Computed values

[B3PW91] HfZr2PtSe8 (space group P2/m), As substituting for Se (next to 2 Pt and 1 Zr), 1 in 16 (remark: doubtful: a hybrid seldom loses a moment, so this one has probably kept a false state from its start): computed largest energy gap near the Fermi level = 0.724 eV, computed energy gap between occupied and unoccupied states = 0.000 eV, net μ_spin per cell = 0.000 Bohr magnetons, maximum spin magnetic moment on a single atom = 0.000 Bohr magnetons
[HSE06] orthorhombic ordered Cd₀.₂Hg₀.₈S₀.₄Se₀.₆ (space group No. 44), (100)-oriented surface, 8.5 Å slab: ionisation energy = 6.00 eV
[PET-OMat-S (machine-learned potential)] orthorhombic AgCs₂NbSe₄ (space group No. 70), W_Nb defect, 1 out of 4: substitution energy = 1.92 eV
[r²SCAN+D3(BJ)] SbSe11Cl6 (space group P1), middle pair: pair interaction energy (negative = attractive) = 0.022 eV